## Ti3ZrSe8 [R-3m]
LDA results
calculated band gap: 0.00 eV

## InPd2La2 [P4/mbm], (100) surface plane, d_slab = 3.9 Å
HSE06 results
calculated band gap: 0.00 eV

## HfNbCSn [P-3m1]
mBEEF results
density of states within about 0.4 eV of the Fermi level: 0.375 states/eV per atom

## AlGa2Pt2 [P-3m1]
PET-OMAD-S (machine-learned potential) results
volume: 16.1 Å³ per atom

## Ag11CdY6Sr12 [Amm2]
r2SCAN results
density of states within about 0.4 eV of the Fermi level: 0.856 states/eV per atom

## SrLaPd2As2 [Imm2]
r2SCAN+SOC results
remark: doubtful: it includes the strain energy of another functional's geometry
energy of mixing from LaPdAs and SrPdAs in the P63/mmc structure: -10.29 meV/atom

## beta-Ta2N
mBEEF results
density of states within about 0.4 eV of the Fermi level: 0.362 states/eV per atom

## PbThBr6 [P-31c]
PBEsol results
volume: 36.0 Å³ per atom

## SnSi6Ge7 [Cm], neutral V_Si (site 4 of 6), 42-atom host supercell, chemical potentials taken from the elemental phases
LDA results
remark: doubtful: it includes the strain energy of another functional's geometry
formation energy: 2.53 eV

## CuIr [C2/m], (100) surface plane, d_slab = 10.7 Å
MS-B86bl results
density of states within about 0.2 eV of the Fermi level: 1.248 states/eV per atom

## MgGa2 [P63/mmc], (0001) surface, 3.4 Å film
PBEsol results
surface energy: 1.52 J/m²

## PdAgSn4 [P4/mmm], (101) surface, 15.1 Å film
PET-MAD-S 1.6 (machine-learned potential) results
surface energy: 0.52 J/m²

## Sn4S3Se4Te [Pm], neutral V_S (site 3 of 3), 24 atoms/cell
LDA results
calculated gap between filled and empty levels: 0.000 eV

## B2 GaCo [Pm-3m], Rh_Ga, 1 out of 16
PBEsol results
density of states within about 0.4 eV of the Fermi level: 0.741 states/eV per atom

## Ga2Au3Y [C2/m]
PBEsol results
density of states within about 0.4 eV of the Fermi level: 0.347 states/eV per atom

## GaInAs2 [Amm2], (110) surface plane, d_slab = 8.7 Å
r2SCAN results
density of states within about 0.2 eV of the Fermi level: 0.264 states/eV per atom

## Mg2Cd3Se2Te3 [Imm2]
PET-MAD-S 1.6+D3(BJ) (machine-learned potential) results
volume: 31.3 Å³ per atom

## GaZn2Co2 [P4/mbm], (100) surface plane, d_slab = 8.8 Å
AM05 results
calculated band gap: 0.00 eV

## AgLaSrSTe2 [Cmcm], (010) surface plane, d_slab = 7.2 Å
r2SCAN+D3(BJ)-ATM results
surface energy: 0.60 J/m²

## β-MoMgO4, Ti_Mo (site 1 of 2), 1 out of 4
HSE06 results
lattice constant a: 10.52 Å
lattice constant b: 9.245 Å
lattice constant c: 6.972 Å
mean distance from the doped site to its 4 nearest neighbours: 1.817 Å
change in volume per atom: 0.282 %

## In3GaZn8La3 [P1], close dopant pair
HSE12 results
density of states within about 0.4 eV of the Fermi level: 0.311 states/eV per atom

## Sc2SbBi [Pbcm], (010) surface, 7.2 Å film
r2SCAN+SOC results
remark: doubtful: the gap is so narrow that the bands may be crossed or inverted
calculated smallest direct gap: 0.068 eV

## AgBS2 [C2/c], (001) surface, 4.6 Å film
HSE06 results
calculated smallest direct gap: 3.821 eV

## AlGa3N2As2 [Cm]
HISS+SOC results
calculated band gap: 0.00 eV